sapphire (aluminum oxide), Pt incorporated on the Al sublattice (Pt_Al), net spin 1 μB at charge -2 and 0 μB at charge -3 by r²SCAN (remark: one charge is never the lowest (negative U); this method missed its lab check) → transition level above valence band (-2/-3) 5.24 eV, transition level below conduction band (-2/-3) 1.91 eV
clean β-Si3N4(0001) surface, Co atom (in C12H9Co2O6; bonded to 5 C and Co; one of 2 alike) of reacted dicobalt hexacarbonyl tert-butylacetylene (split into C12H9Co2O6 (on N and Si) and H (on N)), coverage 0.67 per nm² by r2SCAN ΔSCF on r2SCAN+rVV10 geometries (remark: not checked against measurements; the surface is metastable, as it has a lower form; other products may be lower; less sure for a transition metal in a compound) → core-level Co 2p3/2 binding-energy shift (relative to Co bonded to 5 C and Co in gaseous CCTBA) -0.93 eV, initial-state part of the Co 2p3/2 shift (relative to Co bonded to 5 C and Co in gaseous CCTBA) 0.15 eV, final-state (screening) part of the Co 2p3/2 shift (relative to Co bonded to 5 C and Co in gaseous CCTBA) -1.08 eV
OH-terminated α-cristobalite SiO2(101) with 4.9 OH nm⁻² as single silanols, reaction In-O-H* + Zr(NMe2)4 → In-O-Zr(NMe2)3* + HNMe2 (next cycle's ligand exchange; following O-H* + InMe3 → O-InMe2* + CH4 and then O-InMe2* + H2O → O-InMe(OH)* + CH4 and then O-InMe(OH)* + H2O → O-In(OH)2* + CH4; the grafted In is bonded to one O and one OH of the surface), 1.63 nm² cell by RPBE//r2SCAN+rVV10 (remark: r2SCAN+rVV10 missed its lab check on barriers; a barrierless path may exist; a lower path may exist; the starting surface has a lower form) → activation barrier (from the adsorbed state) 0.17 eV, transition-state energy (relative to the separated reactants) -0.15 eV, reverse barrier (from the adsorbed products) 1.07 eV, overall barrier (largest rise from any state to a later one, desorption included) 0.28 eV
alpha-gallium(III) nitride, B–F defect pair (B_Ga–F_i), charge -1, C3v symmetry, atom: the defect's F, with 1 B, 4 N and 3 Ga as neighbours by r²SCAN → on-site force constant (stiffest axis, with all other atoms held) 45.6 eV/Å², on-site force constant (middle axis, with all other atoms held) 4.55 eV/Å², on-site force constant (softest axis, with all other atoms held) 4.44 eV/Å²
hydroxylated monoclinic HfO2(-111), with 2.3 terminal OH and 2.3 bridging OH per nm², band of the antisymmetric Ti-Cl stretch of Cl bonded to Hf and Ti (mixed with the antisymmetric Hf-O stretch of OH bonded to two Hf; one mode per cell) at the reacting site after the step O-H* + TiCl4 → O-TiCl3* + HCl, 1.3 nm² cell by GGA-PBEsol (remark: the product may have lower forms) → mean length of the stretching bonds 2.322 Å
non-crystalline In-Zn oxide of metal composition In:Zn = 1:2, Zn atom (bonded to 5 O; to 4 O without the defect; 3.92 Å from the defect) at interstitial H (charge -1; as H on metal; nearest metals Zn at 1.6 Å, In at 1.8 Å, Zn at 2.4 Å, Zn at 2.9 Å and Zn at 3.1 Å) by r²SCAN (remark: such values missed their lab check; a learned potential made the glass; usually not the lowest form at this charge; the sign means little, as η is near 1) → quadrupole coupling C_Q of ⁶⁷Zn -23.8 MHz, field-gradient asymmetry η 0.94
O-covered Ir(111) (0.25 ML, fcc sites, 2×2), intact adsorbed BMe3, coverage 0.98 per nm² by r2SCAN on r2SCAN+rVV10 geometries → work function with the adsorbate 5.96 eV
bare Rh(111) surface, band of the umbrella of CH3 bonded to two Rh (one mode per cell) at the reacting site after the step OMe* → O* + CH3* (earlier: OMe is adsorbed alone), 1.0 nm² cell by rev-vdW-DF2 (remark: not checked against measurements; the product may have lower forms) → infrared intensity (per cell, field normal to the surface) 2.8 km/mol
the gas-phase protolysis MoOF4 + (CH3)2NNH2 → MoO(CH3N(CH3)NH)F3 + HF by r2SCAN-D4//ωB97X-D3(BJ) (remark: the same calculation in ωB97M-V missed its lab check on transition metals' reaction enthalpies) → reaction enthalpy at 298 K -19.4 kJ/mol
amorphous Ga-Zn oxide (Ga:Zn = 5:1), Ga atom (with a share of the trapped electrons; neighbours O at 1.90, 1.94 and 1.95 Å; H at 2.07 Å; nearest metal Ga at 2.57 Å; 1.61 Å from the defect) at an O vacancy holding one H (charge -1; as H on metal; the missing O was bonded to 3 Ga; nearest metals Ga at 1.6 Å, Ga at 1.7 Å, Ga at 2.2 Å, Ga at 3.2 Å and Ga at 3.3 Å) by r²SCAN (remark: a learned potential made the glass; metals trap two of the electrons) → gain of s electrons in the atom's sphere (relative to the same atom without the defect) 0.09
Nb4N3 (I4/mmm, tetragonal), V_Nb–B complex, the lowest of the inequivalent Nb sites, B next to 5 Nb by r2SCAN+rVV10 on rescaled r2SCAN geometries (remark: not checked against measurements; a site further from the vacancy may bind it more) → binding energy of interstitial B to the vacancy (positive if they attract, without zero-point energy) 0.12 eV, binding energy of interstitial B to the vacancy (positive if they attract, with zero-point energy from r2SCAN) 0.14 eV
pristine Cu(100), ordered monolayer of the thiol C11H25NS (R-SH → RS* + ½ H2, R = 11-aminoundecyl), 3.94 molecules per nm², 1 per cell by r2SCAN+rVV10 on rev-vdW-DF2 geometries (remark: this kind of calculation missed its lab check; without the metal adatoms that real thiolates bind; such changes were mostly too negative) → change in work function on coating -2.65 eV
gaseous SnCl4(py), name: tetrachloro(pyridine)tin by binary-encounter-Bethe (BEB) theory on G0W0 levels//ωB97X-D3(BJ) (remark: not checked against measurements) → total electron-impact ionization cross section at 100 eV 28.9 Å², total electron-impact ionization cross section at 200 eV 22.4 Å², total electron-impact ionization cross section at 500 eV 12.9 Å², total electron-impact ionization cross section at 1000 eV 7.75 Å²
diffusion of the pair of substitutional Mg and a vacancy on Ni sites along the Σ3 (111)[1-10] symmetric tilt grain boundary in CsCl-type NiAl by r²SCAN (remark: not checked against measurements; a path might leave an antisite behind; a lower path may exist) → migration barrier (along [1-10]) 2.59 eV, migration barrier (along [11-2]) 2.59 eV, migration barrier in the easiest direction minus the bulk's -0.25 eV, migration barrier in the easiest direction minus the bulk's, plus the segregation energy -1.00 eV
vitreous InGaZnO4, reaction Ga-O + CH3OH → Ga-OCH3 + H-O of one molecule with one Ga-O bond, at one 1.86 Å bond picked as typical, with the attacked Ga bonded to 5 O, and the leaving O to 2 Ga, 1 In and 1 Zn at angles of 91°, 100° and 158° to the bond by PBE0-D3(BJ) on r2SCAN+rVV10 geometries (remark: barely checked against measurements; a learned potential made the glass; other bonds change too; probably about 0.2 eV too low, to judge by coupled cluster on molecules; the search is unsure in glasses with a metal; the attacked bond doesn't fully break; includes a lasting rearrangement of the glass) → transition-state energy (relative to the free gas and the empty glass) 3.05 eV
non-crystalline Ga-Zn oxide of metal composition Ga:Zn = 1:2, O atom (bonded to 4 Zn; 3.39 Å from the defect) at an O vacancy with one H 4.0 Å away (charge -1; as H on metal; the missing O was bonded to 1 Ga and 2 Zn; the metals nearest to the vacant site are Zn at 1.4 Å, Zn at 1.7 Å, Ga at 2.1 Å, Ga at 3.1 Å and Zn at 3.2 Å) by r²SCAN (remark: not checked against measurements; a learned potential made the glass; metals trap two of the electrons, and in HSE06 such forms are almost never as stable as charge +1; without the cell's charged background, about 0.2 eV higher per unit of positive charge; with the core hole its sign may differ) → initial-state O 1s binding-energy shift (relative to its element's mean in the defect-free film) -0.19 eV, initial-state O 1s binding-energy shift (relative to the same atom without the defect) 0.24 eV
germanium vacancy (V_Ge) in the vicinity of the Ge(001)-Al2O3 interface, 7.6 Å into the Ge from interface 1, the upper (001) face of Ge against Al2O3, at a site bonded to 4 Ge by HISS (remark: one site in one model; includes a wider rearrangement of the stack; a nearby site is lower; a lower state of another sort isn't counted; not converged with the cell's size; the same calculation in HSE06 missed its lab check) → effective correlation energy U (charge -3) 0.34 eV
monoclinic zirconium dioxide, Ti–F defect pair (Ti_Zr–F_i), charge -2, spin 1/2, about C1 symmetry, nucleus: Zr with 7 O at 2.08 to 2.25 Å, 3.39 Å from the atom with the most spin by PBEsol on HSE06 geometries → net spin on the atom (in its Voronoi cell) 0.014 electrons
pristine Nb(110), ordered monolayer of the thiol C8H18S (R-SH → RS* + ½ H2, R = octyl), 5.21 molecules per nm², 2 per cell by BEEF-vdW on rev-vdW-DF2 geometries (remark: this kind of calculation missed its lab check; such changes were mostly too negative) → change in work function on coating -2.22 eV
the aqueous cleavage of the W-O bond of WO2(OH)-OWO2OH (a cluster model of WO3) by water, 4 further explicit waters, in pure water, hydrolysis by r2SCAN-D4/SMD//B3LYP-D4 (remark: this method missed its lab check; the change with temperature is unreliable; the metal has fewer neighbors than in many solids, so may react far more easily than its film; the metal may hold too few waters; ωB97M-V's barriers on metals are below measured ones; forms with a further bridge, which can be much lower, were left out) → log10 of the Eyring rate per bond in s⁻¹ (80 °C, in pure water) 6.0, log10 of the Eyring rate per bond in s⁻¹ (160 °C, in pure water) 7.2
hydroxylated anatase TiO2(001) surface (4.7 terminal OH/nm²), surface Ti atom (bonded to 6 O; 1.5 Å below the adsorbate-free surface's top heavy atom) beside intact adsorbed SiCl4, coverage 0.78 per nm² by r2SCAN ΔSCF on r2SCAN+rVV10 geometries (remark: its lab check passed, but had no case like this; the real surface's full reconstruction is left out; its calibration, in a metal, may not carry over; less sure, as electrons probably drifted into a level that the hole pulls down; less sure for a transition metal in a compound) → core-level Ti 2p3/2 binding energy (from the vacuum level of the adsorbate-free surface, calibrated to one measured line) 463.35 eV
the reaction Ta(CH3)* → Ta(CH2)* + H* on N-terminated ε-TaN(10-11) by optB88-vdW//rev-vdW-DF2 (remark: this method puts whole depositions too far uphill) → reaction energy (each species adsorbed separately) -0.54 eV
gaseous AlH(SMe), name: hydrido(methanethiolato)aluminium by binary-encounter-Bethe (BEB) theory on G0W0 levels//ωB97X-D3(BJ) (remark: not checked against measurements) → total electron-impact ionization cross section at 10 eV 0.487 Å², total electron-impact ionization cross section at 12 eV 1.45 Å², total electron-impact ionization cross section at 15 eV 3.17 Å², total electron-impact ionization cross section at 20 eV 6.01 Å², total electron-impact ionization cross section at 30 eV 9.38 Å², total electron-impact ionization cross section at 50 eV 11.3 Å²
lone Ti ad-atom on Ag(110) by r2SCAN+rVV10 → distance to the nearest Ag atom (at the easiest hop's saddle) 2.69 Å, height above the clean surface's outermost atom (at the easiest hop's saddle) 1.02 Å, Bader charge (at the easiest hop's saddle) 1.03 e, magnitude of its Hirshfeld spin moment (at the easiest hop's saddle) 2.02 μB